r²SCAN predicts that D023 hafnium trialuminide has a density ρ of 6.39 g/cm^3, a ΔE vs. competing phases of -55 meV/atom, a cohesion energy of 4.72 eV/atom and a N(E<sub>F</sub>) of 0.27 per eV per atom. Experimentally, it has a density of 6.31 g/cm³ (X-ray). r²SCAN+rVV10 predicts that rhombohedral PdCoO<sub>2</sub>(01-12) grown on P-Ti<sub>3</sub>AlC(100) has a work of separation per unit area of 3.46 J/m², a shortest distance across the interface of 1.85 angstrom and a CPD of 0.695 eV. r²SCAN predicts that Sc2B2O in P63/mmc has an energy released on reaction with solid magnesium of 0.00 eV per Mg atom and a weight gain in the first step of magnesium uptake of 0.0 %. r²SCAN+rVV10 predicts that palmierite-type Ba<sub>3</sub>P<sub>2</sub>O<sub>8</sub>(0001) grown on hexagonal perovskite Ba<sub>5</sub>Nb<sub>4</sub>O<sub>15</sub>(0001) has a work of separation per unit area of 1.37 J/m², a shortest distance across the interface of 2.77 angstrom and an interface dipole Δ of -0.521 eV. r²SCAN with HSE06 band edges gives the amorphous SiO<sub>2</sub>/PtTa interface (remark: a learned potential made the glass; doubtful) a p-type barrier height of 4.94 eV. r²SCAN+rVV10 with HSE06 band edges predicts that orthorhombic Ag<sub>3</sub>Sn(100) deposited on monoclinic V<sub>2</sub>O<sub>5</sub>(001) (remark: this method failed a lab check: a barrier's change between two metals on one substrate) has an n-type barrier height of 0.322 eV and a p-type barrier height of 2.51 eV. r²SCAN+rVV10 with HSE06 band edges gives cubic SrO(100) on an orthorhombic MgTe<sub>2</sub>O<sub>5</sub>(001) substrate an E<sub>v</sub>(SrO) - E<sub>v</sub>(MgTe<sub>2</sub>O<sub>5</sub>) of -0.891 eV and an E<sub>c</sub>(SrO) - E<sub>c</sub>(MgTe<sub>2</sub>O<sub>5</sub>) of 0.612 eV. r²SCAN+rVV10 with HSE06 band edges gives SnS on arsenene an E<sub>c</sub>(SnS) - E<sub>c</sub>(arsenene) of 0.542 eV. r²SCAN+rVV10 predicts that hexagonal Ru(10-10) grown on cubic BaSnO<sub>3</sub>(100) has a shortest distance across the interface of 2.15 angstrom and an interface dipole Δ of 0.588 eV. r²SCAN+rVV10 predicts that the HfO<sub>2</sub>(110) (polar orthorhombic hafnia type)/Ir(001) interface has an interlayer distance at the interface of 2.07 angstrom. r²SCAN+rVV10 with HSE06 band edges predicts that Pm-3m NiAl(110) on Pnma SrSnO3(001) (remark: this method failed a lab check: a barrier's change between two metals on one substrate) has an n-type barrier height of -0.234 eV and a p-type barrier height of 3.81 eV. r²SCAN+rVV10 with HSE06 band edges predicts that cubic LiCl(100) on an orthorhombic CsPbBr<sub>3</sub>(010) substrate has an E<sub>v</sub>(LiCl) - E<sub>v</sub>(CsPbBr<sub>3</sub>) of -2.13 eV and an E<sub>c</sub>(LiCl) - E<sub>c</sub>(CsPbBr<sub>3</sub>) of 4.10 eV.